DFT results

1. MoOBr₂* on O-precovered Mo(110), 8.0 O nm⁻², 1.12 nm² cell: rev-vdW-DF2 shortest Mo(adsorbate)–Mo(surface) bond length 2.55 Å, minimum bond length from adsorbed-species bromine to surface molybdenum 2.72 Å, minimum bond length from adsorbed-species oxygen to surface molybdenum 2.02 Å, d_max(Mo-Br) within the adsorbate 2.78 Å, d_Mo–O of the adsorbed species 1.82 Å